## trigonal ordered Ga$_{0.5}$Al$_{0.5}$Sb (P3m1), -4.5% biaxial strain in the (11-20) plane
GGA-PBE results
min. optical phonon freq. at Γ (imag. as negative): 30.73 cm-1